| compound | system | functional | remark | log10 of the equilibrium fractional coverage by the intact molecule, ignoring reactions (250 °C) |
|---|---|---|---|---|
| amorphous SiO₂ dried to 1.4 free OH per nm², with strained Si atoms exposed | B2H6 adsorbed, 1.45 nm² supercell, gas pressure 10 Pa | transition-state theory on HSE06-D3(BJ)//r²SCAN+rVV10 | not checked against measurements; one patch of a glass that a learned potential made; the slab has a lower form | -6.4 |